Computed values

AuCu4(1 1 0) slab in I4/mmm, 5.8 Å film | LDA | density of states within about 0.2 eV of the Fermi energy 0.346 states/eV per atom
La3Pd6Zn2Al in P-3m1 | PET-OMAD-S (machine-learned potential) | second-order elastic constant C11 118.6 GPa | second-order elastic constant C12 71.69 GPa | second-order elastic constant C13 43.25 GPa | second-order elastic constant C33 83.52 GPa | second-order elastic constant C44 -2.39 GPa
Co3PtPd in R3m | PBEsol | polycrystalline transverse sound velocity 2.994 km s⁻¹ | Debye temperature derived from elastic moduli 428.6 K
YScTa2Ir4Sb2P2 in Pm | HSE06 | calculated band-gap energy 1.19 eV